DFT results

The reaction H* + H* → H2(g) (recombinative desorption) at facing atoms of two dimer rows (Ge-H and Ge-H) on (001)-(2×1) surface of Si, clean away from the reaction site (2.36 nm² cell) was studied in r2SCAN+rVV10 (remark: not checked against measurements; a bare dimer is flat rather than buckled in some state; a state with two lone dangling bonds may have a lower, spin-polarized form; includes a rearrangement after desorption), where its desorption energy of the gaseous product equals -0.45 eV.
The reaction GeH2* → Ge* + H2(g) (elimination from an adsorbed fragment; the group's H leaves with one of its own H atoms) bridging neighbouring atoms of two dimers in one row (Ge and Ge) on (001)-(2×1) surface of Ge, clean away from the reaction site (2.56 nm² cell) was studied in rev-vdW-DF2//r2SCAN+rVV10 (remark: not checked against measurements; includes a rearrangement after desorption; other bonds change too; the surface rearranged as it relaxed), where its desorption energy of the gaseous product equals -0.65 eV.
The etch step (*O)3TiF + HF(g) + H2O(g) → (*O)2TiF2···*OH + H2O(g) (HF adding across the Ti-O back bond, with H2O as the proton's relay; Ti in place of the reacting Si atom) on α-cristobalite SiO2(101) with 4.9 single silanols per nm² (1.63 nm² cell) was studied in HSE06-D3(BJ)//r2SCAN+rVV10 with a CCSD(T) cluster correction (remark: not checked against measurements; a better way to the gas may need less), where its desorption energy of the gas-phase product equals 0.74 eV.
Within ωB97M-V//r2SCAN+rVV10, the reaction O-H* + O-MoO2Cl* → (O)2MoO2* + HCl (later ligand exchange; following O-H* + MoO2Cl2 → O-MoO2Cl* + HCl; the grafted Mo is bonded to two O of the surface) on hydroxylated HfO₂ (monoclinic) (-111), 2.3 terminal + 2.3 bridging OH/nm^2 (1.31 nm² cell) (remark: not checked against measurements; includes a rearrangement after desorption) is found to have a desorption energy of the gaseous product of -1.04 eV.
The etch step (*Si)2(*SiF)Si• + Br2(g) → (*Si)2(*SiF)SiBr + Br(g) (the dangling bond taking Br from Br2) on (100) silicon with a 2×1 dimer reconstruction and every dimer atom singly F-terminated (1.18 nm² cell) was studied in HSE06-D3(BJ)//r2SCAN+rVV10 (remark: not checked against measurements; other bonds change too), where its desorption energy of the gas-phase product equals 1.73 eV.
Within RPBE//r2SCAN+rVV10, the etch step *MoF2 + *F → MoF3(g) (the Mo is an adatom, and takes F from the terrace) on F-covered Mo(110) (3.6 F atoms per nm² on the terrace) (1.12 nm² cell) (remark: not checked against measurements; a structure isn't fully relaxed; its electronic state is in doubt; the open-shell product is less sure) is found to have a product desorption energy of 2.67 eV.
The etch step *WI + *I → WI2(g) (the W is an adatom, and takes I from the terrace) on I-covered W(110) (3.5 I atoms per nm² on the terrace) (1.13 nm² cell) was studied in RPBE//r2SCAN+rVV10 (remark: not checked against measurements; the open-shell product is less sure), where its product desorption energy equals 5.56 eV and its E_des of the product from its lowest-energy adsorbed state found equals 5.73 eV.
The reaction O-H* + Zr(NMe2)4 → O-Zr(NMe2)3* + HNMe2 (first ligand exchange) on hydroxylated monoclinic ZrO2(001), with 7.5 bridging OH per nm² (1.07 nm² cell) was studied in rev-vdW-DF2//r2SCAN+rVV10 (remark: not checked against measurements; includes a rearrangement after desorption; other bonds change too), where its desorption energy of the gaseous product equals 0.09 eV.